DFT results

Within PET-OMat-S (machine-learned potential), Cu2Ni3Co2 (space group Cm, No. 8) is found to have an incompressibility of 182 GPa.

Nb2Ta2HfC5 (space group C2/m, No. 12) was studied in MACE-MPA-0 (machine-learned potential), where its incompressibility equals 339 GPa.

Within PET-OMat-S (machine-learned potential), CuPtCo (space group I4mm, No. 107) is found to have an incompressibility of 180 GPa.

RbK2OCl (space group P4/mbm) was studied in MACE-MPA-0+D3(BJ) (machine-learned potential), where its incompressibility equals 25 GPa.

Rb2TeAt6 (space group I4/m, No. 87) was studied in PBEsol, where its incompressibility equals 14 GPa.

Ga4InN2As3 (space group R3m, No. 160) was studied in PBEsol, where its incompressibility equals 81 GPa.

Ir4Ta2ScYSb3P (space group Pm, No. 6) was studied in PET-OMAD-S (machine-learned potential), where its incompressibility equals 144 GPa.

Ni2PdCo (space group P-6m2, No. 187) was studied in SevenNet-0 (machine-learned potential), where its incompressibility equals 195 GPa.

Ga2ZnMg3Au2Ca2 (space group C2, No. 5) was studied in PBEsol, where its incompressibility equals 59 GPa.

Si3Te4 (space group C2/m) was studied in SevenNet-l3i5 (machine-learned potential), where its incompressibility equals 23 GPa.

Pd4NiAl5 (space group P4/mmm) was studied in SevenNet-0 (machine-learned potential), where its incompressibility equals 152 GPa.

RhIr2Fe (space group Pmm2, No. 25) was studied in MACE-MPA-0 (machine-learned potential) (remark: not the ground state), where its incompressibility equals 287 GPa.

Within PET-MAD-S 1.6 (machine-learned potential), RuPd3Si3Ge (space group Pm) is found to have an incompressibility of 147 GPa.

Within PET-OMAD-S (machine-learned potential), Rh12NbHf3 (space group Im-3m, No. 229) is found to have an incompressibility of 229 GPa.

Within SevenNet-0 (machine-learned potential), Bi2CoLa4 (space group Cmmm, No. 65) is found to have an incompressibility of 46 GPa.

Within PET-MAD-S 1.6 (machine-learned potential), Ca2BaP2 (space group P-3m1, No. 164) is found to have an incompressibility of 40 GPa.